a-InGaZnO$_{4}$, O atom (neighbours Ga at 1.81 Å (which has 4 O), Zn at 1.93 Å (5 O), Zn at 2.01 Å (3 O); 2.6 Å from the defect) at interstitial H (charge -1; as H on metal; nearest metals Zn at 1.6 Å, Zn at 1.8 Å, Ga at 2.6 Å, Zn at 2.7 Å and In at 3.2 Å) by LAK ΔSCF on r²SCAN geometries (remark: not checked against measurements; a learned potential made the glass; usually not the lowest form at this charge; without the cell's charged background, about 0.2 eV higher per unit of positive charge) => core-level O 1s binding-energy shift (relative to its element's mean in the defect-free film) -0.78 eV
GaN(10-10) with one NH$_{2}$ on each surface Ga atom and one H on each surface N atom, O atom (in ClMoO2; bonded to Mo; accepting an H bond from N) of the adsorbed product of the step N-H* + MoO2Cl2 → N-MoO2Cl* + HCl, coverage 1.01 per nm² by PBEsol ΔSCF on r²SCAN+rVV10 geometries (remark: not checked against measurements; the product may have lower forms) => core-level O 1s binding-energy shift (relative to O bonded to Mo in gaseous MoO2Cl2) -4.11 eV
amorphous HfO2 on amorphous SiO2, O atom (bonded to 1 H at 0.97 Å, 1 Si at 1.71 Å and 1 Hf at 2.21 Å; bonded to the added H; 0.9 Å into the amorphous SiO2 from the interface) at interstitial H (charge +1; 1.7 Å into the amorphous SiO2 from the interface) in a stack by PBEsol ΔSCF on HSE06 geometries (remark: atoms' shifts narrowly missed their lab check; one small model of the interface) => core-level O 1s binding-energy shift (relative to the same atom without the defect) 3.13 eV, initial-state part of the O 1s shift (relative to the same atom without the defect) 2.40 eV, final-state (screening) part of the O 1s shift (relative to the same atom without the defect) 0.73 eV
monoclinic ordered Hf$_{0.5}$Zr$_{0.5}$O$_{2}$ (space group Pc), point defect $\mathrm{Rh_{Hf}}$, polar orthorhombic phase, Hf and Zr in alternate (001) planes, charge -3, atom: O with 1 Rh at 2.07 Å, 1 Hf at 2.08 Å and 2 Zr at 2.10 to 2.26 Å, 2.1 Å from the defect by HSE06 ΔSCF on r²SCAN geometries (remark: such values missed their lab check) => core-level O 1s binding-energy shift (relative to the same site in the perfect crystal) -0.58 eV, core-level O 1s binding-energy shift (relative to the mean over O's sites in the perfect crystal) -0.34 eV
Ru(0001) with 1 ML of H in fcc sites, O atom (bonded to Ru, and to Ru of the surface; one of 2 alike) of intact adsorbed RuO4, coverage 0.99 per nm² by RPBE ΔSCF on r²SCAN+rVV10 geometries (remark: not checked against measurements; at best metastable, as a reacted form is lower) => core-level O 1s binding-energy shift (relative to O bonded to Ru in gaseous RuO4, after adding the adsorbate-free surface's work function) -4.81 eV
amorphous indium gallium zinc oxide with an atomic ratio of In:Ga:Zn = 1:1:4, O atom (neighbours Zn at 1.83 Å (which has 3 O), Zn at 1.92 Å (4 O), In at 2.12 Å (6 O), Zn at 2.50 Å (5 O); 3.26 Å from the defect) at an O vacancy holding one H (charge +1; as H on metal; the missing O was bonded to 1 In and 2 Zn; nearest metals Zn at 1.8 Å, In at 2.0 Å, Zn at 3.0 Å, Zn at 3.1 Å and Ga at 3.1 Å) by HSE06 ΔSCF on r²SCAN geometries (remark: not checked against measurements; a learned potential made the glass; without the cell's charged background, about 0.2 eV higher per unit of positive charge) => core-level O 1s binding-energy shift (relative to its element's mean in the defect-free film) 0.13 eV
amorphous In-Ga-Zn oxide (In:Ga:Zn = 1:3:2), O atom (neighbours Ga at 1.91 Å (which has 4 O), In at 2.14 Å (5 O), In at 2.14 Å (5 O), Zn at 2.43 Å (4 O); 2.69 Å from the defect) at an O vacancy holding one H (charge -1; as H on metal; the missing O was bonded to 1 In and 2 Ga; nearest metals Ga at 1.5 Å, Ga at 1.7 Å, In at 2.7 Å, Zn at 3.1 Å and In at 3.5 Å) by LAK ΔSCF on r²SCAN geometries (remark: not checked against measurements; a learned potential made the glass; metals trap two of the electrons, and in HSE06 such forms are almost never as stable as charge +1; without the cell's charged background, about 0.2 eV higher per unit of positive charge) => core-level O 1s binding-energy shift (relative to its element's mean in the defect-free film) -0.63 eV
am-SiO$_{2}$ with a surface OH concentration of 4.1 per nm², O atom (in C7H6O; bonded to C, and to Si of the surface; accepting an H bond from O) of reacted benzaldehyde (inserted into a surface Si-O bond), coverage 0.69 per nm² by r²SCAN ΔSCF on r²SCAN+rVV10 geometries (remark: not checked against measurements; one small patch, and a learned potential made the glass; the surface is metastable, as it has a lower form; other products may be lower) => core-level O 1s binding-energy shift (relative to O bonded to C in gaseous benzaldehyde) 1.01 eV, initial-state part of the O 1s shift (relative to O bonded to C in gaseous benzaldehyde) 1.55 eV, final-state (screening) part of the O 1s shift (relative to O bonded to C in gaseous benzaldehyde) -0.54 eV